## Ge_W in a-WSi$_{2}$, mean of the per-site values
PBEsol on r2SCAN geometries results
remark: not checked against measurements; a learned potential made the glass; some hops differ from the host atom's; only 2 sites gave a value; sites were chosen for an easy hop of the host's atom
binding energy to a neighboring W vacancy (positive = attractive): 0.28 eV

## Ga_W in a-W$_{2}$C, mean of the per-site values
PBEsol on r2SCAN geometries results
remark: not checked against measurements; a learned potential made the glass; only 1 site gave a value; sites were chosen for an easy hop of the host's atom
binding energy to a neighboring W vacancy (positive = attractive): -1.17 eV
migration barrier into a neighboring W vacancy: 0.66 eV
vacancy-hop activation energy relative to W self-diffusion (migration barrier difference minus binding energy): 0.87 eV